{"formula": "alpha-Si3N4", "sg": "P31c", "case": "Y on Si's site, on the 6c site with 4 N neighbours at a mean 1.74 Å", "xc": "HSE06", "shortest Y–N separation, defect charge +2 [Å]": 2.18, "off-centre displacement of the Y atom at charge +2 [Å]": 2.06, "shortest Y–N separation, defect charge +1 [Å]": 2.20, "off-centre displacement of the Y atom at charge +1 [Å]": 1.99, "shortest Y–N separation, defect charge 0 [Å]": 2.19, "off-centre displacement of the Y atom at charge 0 [Å]": 1.98}
{"formula": "anosovite-type tantalum(V) nitride", "case": "Y on the Ta site, Wyckoff position 4c, coordinated by 6 N at an average distance of 2.08 Å", "xc": "HSE06", "remark": "this charge state isn't settled", "shortest Y–N separation, defect charge +4 [Å]": 2.23, "off-centre displacement of the Y atom at charge +4 [Å]": 2.36, "shortest Y–N separation, defect charge +3 [Å]": 2.19, "off-centre displacement of the Y atom at charge +3 [Å]": 0.18, "shortest Y–N separation, defect charge +2 [Å]": 2.28, "off-centre displacement of the Y atom at charge +2 [Å]": 0.26}